MgAl2S2Se2 [R-3m, no. 166], point defect In(Mg), biaxially strained by -2.4% in the ordered crystal's own (0001) plane, 1 out of 4
functional: SevenNet-0 (machine-learned potential)
remark: doubtful: it includes the strain energy of another functional's geometry
substitutional energy: 1.86 eV